Calculated properties

1. Mo in #229, (100) cleavage with Te replacing Mo atoms at the fracture plane, 2.52 Te per nm² or 1 per 4 primitive cells of the plane, neutral cell, cut between atomic planes 1.58 Å apart, with Te on the relaxed surface after cleaving: DFT (r2SCAN) (remark: r2SCAN probably overstates the clean faces' magnetism) Bader charge of Te -0.59 e, shortest Te-Mo distance 2.934 Å, height of Te above the outermost host atom 0.53 Å
2. zinc-blende CdTe in F-43m, Te on Cd's site, charge +2: DFT (r2SCAN) Bader charge of Te (one atom 0.0 Å from the defect's centre) 0.39 e, Bader charge of Te (mean over 4 atoms 3.0 Å from the defect's centre) -0.41 e, Bader charge of Cd (mean over 10 atoms 4.7 Å from the defect's centre) 0.59 e, Bader charge of Cd (one atom 4.8 Å from the defect's centre) 0.59 e
3. zinc-blende GaP in F-43m, Si on Ga's site next to Te on P's site, charge 0, atom: Te with 3 Ga at 2.61 Å, part of the defect: DFT (r2SCAN) Bader charge of Te (ground state) -0.45 e